Simulation summary

Compound; Symmetry; System; Theory; Remark; Surface energy [J/m2]; measured
Ag2CuSn; P2_1/m, #11; (010) facet, 6.8 Å film; PET-MAD-S 1.6 (machine-learned potential); -; 0.82; -
Au; I4/mmm; (001) surface, 7.2 Å film; MACE-MPA-0 (machine-learned potential); -; 1.07; Au (Fm-3m): mean surface energy 1.41 J/m² (near melting point)
NiCuAl; I4mm, #107; (110) facet, 6.2 Å film; PBEsol; -; 1.64; -
ScCd3; P6_3/mmc, #194; (0001) facet, 9.6 Å film; SevenNet-l3i5 (machine-learned potential); -; 0.65; -
monoclinic hafnium oxide; P2_1/c, #14; (010) facet, 5.2 Å film; MACE-MPA-0 (machine-learned potential); doubtful: the cell's symmetry or starting geometry may have kept it from a lower structure; 2.36; -
Pt3NiSi4; P2_1/m, #11; (010) facet, 8.8 Å film; SevenNet-0 (machine-learned potential); -; 0.94; -
Ti3CN2; P-3m1, #164; (10-10) facet, 7.9 Å film; PET-OMat-S (machine-learned potential); -; 3.00; -
Ge3SSeTe; P3m1, #156; (11-20) facet, 9.9 Å film; LDA; doubtful: it includes the strain energy of another functional's geometry; 0.44; -
yttrium oxide; Pbcn, #60; (010) facet, 8.7 Å film; LDA; doubtful: it includes the strain energy of another functional's geometry; 1.70; Y2O3 (cubic, Ia-3): mean surface energy 1.66 J/m² (surface enthalpy)
monoclinic zirconia; -; (001) facet, 10.6 Å film; LDA; doubtful: it includes the strain energy of another functional's geometry; 1.83; ZrO2 (monoclinic, P21/c): mean surface energy 1.9 J/m² (surface enthalpy, derived from calorimetric data)
SnGe2SeTe2; Cm, #8; (010) facet, 8.5 Å film; PBE; -; 0.15; -
rock salt zirconium nitride; Fm-3m, #225; (110) facet, 6.4 Å film; LDA; -; 3.14; -
zinc blende titanium carbide; F-43m, #216; (110) facet, 5.0 Å film; LDA; doubtful: it includes the strain energy of another functional's geometry; 2.24; TiC (Fm-3m): mean surface energy 1.19 J/m² (polycrystal)
ordered Hf0.8Ti0.2N; I4/mmm, #139; (110) facet, 8.9 Å film; r2SCAN; doubtful: it includes the strain energy of another functional's geometry; 1.63; -
Cs2SnBr2I4; I4/mmm, #139; (101) facet, 13.6 Å film; PBE; -; 0.04; -
W3Ag; Pm-3m, #221; (111) facet, 4.6 Å film; BLYP; doubtful: it includes the strain energy of another functional's geometry; 1.70; -
alpha-cristobalite silica; -; (001) facet, 12.4 Å film; Vashishta (force field); -; 0.32; SiO2 (amorphous): mean surface energy 0.259 J/m² (296 K, heat of solution)
calcium cyanamide; R-3m, #166; (11-20) facet, 3.7 Å film; LDA; doubtful: it includes the strain energy of another functional's geometry; 0.70; -
YScIn2N4; C2/m; (010) surface, 8.3 Å film; PBEsol; -; 2.14; -
Ag2Ni3Sn2; C2/m; (001) surface, 14.9 Å film; MACE-MPA-0 (machine-learned potential); -; 1.03; -
Th2S3-type Ti2O3; Pnma; (100) surface, 7.8 Å film; SevenNet-l3i5 (machine-learned potential); -; 0.72; -
CaWO4; I41/a; (001) surface, 8.6 Å film; PBE; -; 0.41; -
ordered Cd0.5Zn0.5Te; Cm, #8; (010) facet, 11.1 Å film; PBE; doubtful: it includes the strain energy of another functional's geometry; 0.21; -
LuNaSSe; I4_1md, #109; (110) facet, 11.9 Å film; MACE-MPA-0 (machine-learned potential); -; 0.64; -
Sc2Se3; Pnma; (010) surface, 5.7 Å film; SevenNet-l3i5 (machine-learned potential); -; 0.55; -
Mg2SnSiN4; I-4, #82; (100) facet, 7.1 Å film; PBE+D3; doubtful: it includes the strain energy of another functional's geometry; 3.08; -
zinc blende tantalum carbide; -; (110) facet, 5.0 Å film; r2SCAN; doubtful: it includes the strain energy of another functional's geometry; 2.40; TaC (phase not stated): mean surface energy 1.29 J/m² (1373 K)
Cu3Pt; Pm-3m; (111) surface, 8.5 Å film; MEAM (force field); -; 1.37; -
Cs2Te; Pnma; (001) surface, 5.7 Å film; PBEsol; -; 0.14; -
KHg2; Imma, #74; (100) facet, 10.2 Å film; r2SCAN; -; 0.31; -
cubic potassium borohydride; F-43m, #216; (110) facet, 7.1 Å film; PET-MAD-S 1.6 (machine-learned potential); -; 0.30; -
wurtzite cadmium telluride; -; (11-20) facet, 13.8 Å film; SCAN; doubtful: it includes the strain energy of another functional's geometry; 0.23; -